DFT results

Crystal & Case & Method & Remark & Result \\
\hline
1 ML H(fcc)/Ru(0001) & C atom (in C12H31MoN4, which has no bond to the surface; bonded to 3 H and N; C-N 1.45 Å) of reacted Mo(NtBu)2(NMe2)2 (turned into C12H31MoN4 (with H from the slab, with no bond to the surface)), coverage 0.63 per nm² & r2SCAN+rVV10 & other products may be lower & shortest bond length C-H 1.09 Å; longest bond length C-H 1.10 Å; height above the adsorbate-free surface's top heavy atom 3.7 Å \\
clean TiN(100) & C atom (in C3H9Si; bonded to 3 H and Si; one of 3 alike) of the adsorbed product of the step SiMe3(NHSiMe3) → SiMe3* + NHSiMe3*, coverage 0.86 per nm² & r2SCAN+rVV10 & the program warned about the relaxation's electronic state; the product may have lower forms & shortest bond length C-H 1.09 Å; longest bond length C-H 1.10 Å; bond length C-Si 1.88 Å; height above the adsorbate-free surface's top heavy atom 2.9 Å \\
clean Ir(111) surface & C atom (bonded to 2 H, N and C; one of 6 alike) of intact adsorbed Ta(NtBu)(NEt2)3, coverage 0.63 per nm² & r2SCAN+rVV10 & - & shortest bond length C-H 1.09 Å; longest bond length C-H 1.11 Å; bond length C-N 1.49 Å; bond length C-C 1.52 Å; height above the adsorbate-free surface's top heavy atom 2.9 Å \\
clean m-HfO₂(1̄11) & C atom (bonded to 3 H and Al; C-Al 1.96 Å) of intact adsorbed AlMe3, coverage 0.76 per nm² & r2SCAN+rVV10 & - & shortest bond length C-H 1.09 Å; longest bond length C-H 1.10 Å; height above the adsorbate-free surface's top heavy atom 3.0 Å \\
adsorbate-free (100) surface of Si₀.₅Ge₀.₅ with p(2×2)-ordered tilted dimers & C atom (bonded to 3 H and N; one of 8 alike) of intact adsorbed Hf(NMe2)4, coverage 0.82 per nm² & r2SCAN+rVV10 & one random arrangement of the alloy; a bond of the surface opens & shortest bond length C-H 1.09 Å; longest bond length C-H 1.10 Å; bond length C-N 1.46 Å; height above the adsorbate-free surface's top heavy atom 4.4 Å \\
clean GaN(101̄0) & C atom (in C3H7O; bonded to 3 H and C; C-C 1.53 Å) of reacted iPrOH (split into C3H7O (on Ga) and H (on N)), coverage 1.01 per nm² & r2SCAN+rVV10 & other products may be lower & shortest bond length C-H 1.09 Å; longest bond length C-H 1.11 Å; height above the adsorbate-free surface's top heavy atom 2.6 Å \\
β-Si₃N₄(0001) surface with 6.0 NH₂ and 6.0 NH groups per nm² & C atom (in a molecule with no bond to the surface; bonded to 3 H and N; one of 6 alike) of intact adsorbed HfCp(NMe2)3, coverage 0.67 per nm² & r2SCAN+rVV10 & - & shortest bond length C-H 1.09 Å; longest bond length C-H 1.10 Å; bond length C-N 1.44 Å; height above the adsorbate-free surface's top heavy atom 5.2 Å \\